1. Al2Hf3B4 (R32), ε_[1-100] = -1.6%, uniaxial: DFT (LDA) mean density of states in a window of roughly ±0.2 eV centred on EF 0.124 states/eV per atom, strain energy 2.927 meV/atom, uniaxial stress (+ tensile, − compressive) -4.921 GPa
2. ScZrAl4 (F-43m): hybrid DFT (HSE06) mean density of states in a window of roughly ±0.2 eV centred on EF 0.297 states/eV per atom
3. Sn4Cu2In (R-3m), ε_biax = +1% in the (11-20) plane: DFT (PBEsol) mean density of states in a window of roughly ±0.2 eV centred on EF 0.396 states/eV per atom, strain energy 0.987 meV/atom, average in-plane stress (σxx + σyy)/2 (tensile > 0) 0.751 GPa
4. AgSb3 (P4/mmm), on the lattice of AgIn3: WC mean density of states in a window of roughly ±0.2 eV centred on EF 0.515 states/eV per atom, mean carrier speed at the Fermi energy 8.810 10⁵ m/s
5. GaMo2C (R3m): vdW-DF2 mean density of states in a window of roughly ±0.2 eV centred on EF 0.643 states/eV per atom, mean carrier speed at the Fermi energy 3.864 10⁵ m/s
6. InPdZr2 (P4/mmm): DFT (PBEsol) mean density of states in a window of roughly ±0.2 eV centred on EF 0.802 states/eV per atom, mean carrier speed at the Fermi energy 3.702 10⁵ m/s, VRH shear modulus G 46.79 GPa, Young's modulus (Voigt–Reuss–Hill average) 124.2 GPa, elastic stiffness constant C11 155.2 GPa, elastic stiffness constant C12 88.42 GPa
7. GaCuNiSr (R3m): hybrid DFT (HSE06) mean density of states in a window of roughly ±0.2 eV centred on EF 0.473 states/eV per atom, mean carrier speed at the Fermi energy 6.748 10⁵ m/s
8. Sc2CH2 (P-3m1): HLE17 mean density of states in a window of roughly ±0.2 eV centred on EF 0.087 states/eV per atom
9. Zn2Ti (P-3m1): WC mean density of states in a window of roughly ±0.2 eV centred on EF 0.586 states/eV per atom
10. LuZnGa3 (I4mm): DFT (PBEsol) mean density of states in a window of roughly ±0.2 eV centred on EF 0.255 states/eV per atom, intraband plasma frequency ωp (isotropic average) 4.924 eV, unscreened plasma energy in the basal plane 5.344 eV, ρ0λ averaged over transport directions 16.99 10⁻¹⁶ Ω m², in-plane ρλ product 14.95 10⁻¹⁶ Ω m², ρλ along the c-axis 23.37 10⁻¹⁶ Ω m²
11. Ru3W (P63/mmc): DFT (PBEsol) mean density of states in a window of roughly ±0.2 eV centred on EF 0.981 states/eV per atom
12. Al5RuNbTi (P4/mmm): BEEF-vdW mean density of states in a window of roughly ±0.2 eV centred on EF 0.716 states/eV per atom
13. TaCuAl2 (P4/mmm), on the lattice of TaCuGa2: WC mean density of states in a window of roughly ±0.2 eV centred on EF 0.253 states/eV per atom, mean carrier speed at the Fermi energy 6.537 10⁵ m/s
14. MoW2Ta2N5 (P3m1), ε_[0001] = +1.6%, uniaxial: DFT (PBEsol) mean density of states in a window of roughly ±0.2 eV centred on EF 0.415 states/eV per atom, strain energy 4.676 meV/atom, uniaxial stress (+ tensile, − compressive) 9.527 GPa
15. ZnIrLa (P-6m2): DFT (r2SCAN) mean density of states in a window of roughly ±0.2 eV centred on EF 0.449 states/eV per atom, mean carrier speed at the Fermi energy 4.416 10⁵ m/s
16. Al3AgSc4 (Pmmm): hybrid DFT (HSE06) mean density of states in a window of roughly ±0.2 eV centred on EF 0.468 states/eV per atom
17. Ga3ZnSi4 (Imm2), cell parameters taken from ZnGa3Al4: HSEsol mean density of states in a window of roughly ±0.2 eV centred on EF 0.354 states/eV per atom
18. Os3As2 (P-3m1): HISS mean density of states in a window of roughly ±0.2 eV centred on EF 0.385 states/eV per atom
19. ordered Hf1.5Zr0.5CN (P4mm): hybrid DFT (HSE06) mean density of states in a window of roughly ±0.2 eV centred on EF 0.161 states/eV per atom
20. La2InGe (P4/mmm): DFT (r2SCAN) mean density of states in a window of roughly ±0.2 eV centred on EF 0.673 states/eV per atom
21. AlGa2PSb2 (I-4m2), cell parameters taken from Ga2AlAsSb2: OFR2 mean density of states in a window of roughly ±0.2 eV centred on EF 0.380 states/eV per atom
22. AlPtHf (P63/mmc), cell parameters taken from TiPtAl: WC mean density of states in a window of roughly ±0.2 eV centred on EF 0.474 states/eV per atom
23. HfAlC2 (P4/mmm): DFT (r2SCAN) mean density of states in a window of roughly ±0.2 eV centred on EF 0.585 states/eV per atom, mean carrier speed at the Fermi energy 4.541 10⁵ m/s, intraband plasma frequency ωp (isotropic average) 5.623 eV, unscreened plasma energy in the basal plane 4.991 eV, ħω_p,c 6.711 eV, ρ0λ averaged over transport directions 7.949 10⁻¹⁶ Ω m²
24. GaZnAu2La (I-4m2), cell parameters taken from SrAu2ZnGa: DFT (LDA) mean density of states in a window of roughly ±0.2 eV centred on EF 0.663 states/eV per atom
25. TaZr (P4/nmm): DFT (r2SCAN) mean density of states in a window of roughly ±0.2 eV centred on EF 1.250 states/eV per atom, mean carrier speed at the Fermi energy 3.983 10⁵ m/s, intraband plasma frequency ωp (isotropic average) 5.584 eV, unscreened plasma energy in the basal plane 6.102 eV, ħω_p,c 4.368 eV, ρ0λ averaged over transport directions 7.413 10⁻¹⁶ Ω m²
26. Mo5Ti3 (C2): hybrid DFT (HSE06) mean density of states in a window of roughly ±0.2 eV centred on EF 0.660 states/eV per atom
27. AlAu (P-6m2): DFT (LDA) mean density of states in a window of roughly ±0.2 eV centred on EF 0.285 states/eV per atom, mean carrier speed at the Fermi energy 11.49 10⁵ m/s
28. WC-type NbN, ε_biax = -1% in the (10-10) plane: hybrid DFT (HSE06) mean density of states in a window of roughly ±0.2 eV centred on EF 0.032 states/eV per atom
29. Zn5Ni4Pd (P4/mmm): DFT (LDA) mean density of states in a window of roughly ±0.2 eV centred on EF 0.386 states/eV per atom
30. PdTiGe (P-62m): DFT (r2SCAN) mean density of states in a window of roughly ±0.2 eV centred on EF 0.484 states/eV per atom
31. W (P6/mmm): hybrid DFT (HSE06) mean density of states in a window of roughly ±0.2 eV centred on EF 1.179 states/eV per atom, mean carrier speed at the Fermi energy 3.462 10⁵ m/s
32. MnSeF (P3m1), +2.25% shear strain between [11-20] and [1-100]: r2SCAN+SOC mean density of states in a window of roughly ±0.2 eV centred on EF 0.327 states/eV per atom, highest spin magnetic moment among all atomic sites 4.131 Bohr magnetons, maximum magnitude of the site-projected orbital moment 0.012 Bohr magnetons